Simulation summary

According to r2SCAN+U, CuZnW2O8 in P1 has a volume of 11.1 Å³ per atom.

At the r2SCAN level, CaLa2Pt2 in P4/mbm shows a states at the Fermi level of 0.77 per eV per atom.

According to r2SCAN, Pd2PtBi4 in R-3m (remark: metallic, and in good metals electrons carry most of the heat) has a bulk over shear modulus of 4.90, a longitudinal sound speed of 3.14 km/s, a transverse sound speed of 1.26 km/s, a mean sound speed of 1.42 km/s, a Debye temperature of 146 K and a minimum lattice thermal conductivity of 0.38 W/(m K).

According to r2SCAN, Hf3Zr2Sb2 in C2/m has a quadrupole coupling size (Sb) of 108 MHz and a highest NQR line (Sb) of 31.1 MHz.

According to r2SCAN, LiCuF3 in Cc has a distance to the next valence band of its spin of 0.04 eV.

According to r2SCAN, MgPt7As2 in I4/mmm has an energy of formation of -0.41 eV per atom.

According to r2SCAN+U, K2NpBr2Cl4 in I4/mmm has an electrons per atom (filled shells, K 3p) of 6.0, a band centre from the valence band top (filled shells, K 3p) of -12.48 eV, an electrons per atom (filled shells, Np 6d) of 2.3, an electrons per atom (filled shells, Np 5f) of 3.8, a band centre from the valence band top (filled shells, Np 5f) of -0.68 eV and an electrons per atom (filled shells, Br 4p) of 5.4.

According to HSE06, Na3Pm2BiTe6 in C2/m (remark: 4f levels left out) has a calculated least direct gap of 2.53 eV.

According to r2SCAN, RhHf3S6 in R-3 has a states at the Fermi level of 0.32 per eV per atom.

At the r2SCAN level, La2Au4Zn3In in P-4m2 shows an absorption of a small sphere in water (400 to 700 nm) of 26 μm²/μm³ and an absorption of a small sphere in water (700 to 1350 nm) of 4.2 μm²/μm³.

At the r2SCAN level, Fe2RhCu in P4/mmm shows an absorption of a small sphere in water (400 to 700 nm) of 14 μm²/μm³ and an absorption of a small sphere in water (700 to 1350 nm) of 4.5 μm²/μm³.

According to r2SCAN+rVV10, YCl3 in C2/m has an electron mass (along b) of 1.2 m_e, an electron mass (at 10° from [101]) of 1.4 m_e and an electron mass (at 14° from [10−1]) of 2.1 m_e.

According to r2SCAN, La12CuIn3 in P4/mmm has a resistivity times mean free path along worst axis of 26.7 ×10⁻¹⁶ Ω m² and a spin polarisation of current of -1 %.

According to r2SCAN, Ca3Pt9GeB2 in P-3m1 has an energy of formation of -0.75 eV per atom.

According to r2SCAN+U, Cs3BaMn2F9 in P-3m1 has an energy above hull of 33 meV/atom and a density of 4.81 g/cm³.

According to HSE06, Ca2Au2AsP in P-6m2 has a calculated band gap with spin-orbit coupling of 0.00 eV.

At the r2SCAN level, MnNi2 in Pnma shows a plasma frequency of 4.65 eV, a rms Fermi velocity of 4.02 ×10⁵ m/s, a resistivity times mean free path of 13.2 ×10⁻¹⁶ Ω m², a lowest plasma frequency of 4.30 eV, a highest plasma frequency of 4.88 eV and a resistivity times mean free path along best axis of 12.4 ×10⁻¹⁶ Ω m².

According to r2SCAN, BaAg2SiF8 in P2/m has an energy of formation of -2.85 eV per atom.

According to r2SCAN, La2ScS3 in P-3m1 has a permittivity at 633 nm (ε1) of -3.8 and a permittivity at 633 nm (ε2) of 2.7.

According to r2SCAN+U, Ba10NiTi8NbO30 in I4/mmm has a mean Bader basin volume (Ba) of 20.4 Å³, a mean Bader basin volume (Ni) of 8.2 Å³, a mean Bader basin volume (Ti) of 7.0 Å³, a mean Bader basin volume (Nb) of 8.8 Å³ and a mean Bader basin volume (O) of 12.4 Å³.

At the r2SCAN+rVV10 level, Ba3Pd4Bi2As2 in P-3m1 shows an energy of formation of -0.81 eV per atom.

At the r2SCAN+rVV10 level, FrK2Cu3P2 in R-3m shows a hole mass (in the ab plane) of 0.86 m_e and a hole mass (along c) of 1.5 m_e.

At the r2SCAN+U level, ScZrV2O6 in P1 shows an elastic constant (C11) of 302 GPa, an elastic constant (C12) of 150 GPa, an elastic constant (C13) of 132 GPa, an elastic constant (C22) of 293 GPa, an elastic constant (C23) of 134 GPa and an elastic constant (C33) of 252 GPa.

At the r2SCAN+rVV10 level, Tl2YUSe4 in P2/m shows a net moment of 0.00 μB per atom.

At the r2SCAN level, ScMo2 in P63/mmc shows a reflectance (450 nm) of 57 %, a reflectance (550 nm) of 61 %, a reflectance (633 nm) of 67 % and a reflectance (650 nm) of 68 %.

According to r2SCAN, Y2TaPt9 in P4/mmm has a reflectance (450 nm) of 62 %, a reflectance (550 nm) of 62 %, a reflectance (633 nm) of 57 % and a reflectance (650 nm) of 56 %.

At the HSE06 level, BaLuCo4O7 in Pna21 shows a sizes of the largest moments within atomic spheres (Co) of 2.85 μB and a sizes of the largest moments within atomic spheres (O) of 0.22 μB.

According to r2SCAN+rVV10, Ta3SeIBr6 in P3m1 has an electrons per atom (filled shells, Br 4p) of 5.2 and a band centre from the valence band top (filled shells, Br 4p) of -3.96 eV.

At the r2SCAN level, FeCo2Ir in P4/mmm shows a net moment of 1.93 μB per atom.

According to r2SCAN+rVV10, Y2SnS4 in Fd-3m has a bulk modulus of 59 GPa.

At the r2SCAN level, Nd4PdO7 in P-1 shows a mean electron mass of 1.30 electron masses.

According to r2SCAN, LaMgZn5 in Pnma has a mean Bader charge (La) of 1.32 e, a mean Bader charge (Mg) of 1.50 e and a mean Bader charge (Zn) of -0.56 e.